Calculated properties

Within r²SCAN+U, NiThO3 (space group Pm-3m) is found to have a mean atomic volume of 11 Å³ per atom.

Within HSE06 hybrid DFT, Ag2CdO2 (space group P41212) is found to have a theoretical bandgap of 1.1 eV.